PBEsol predicts that Sn3P4 in P-43m (-0.8% biaxial strain in the (111) plane) has a mean electron effective mass of 0.28 electron masses.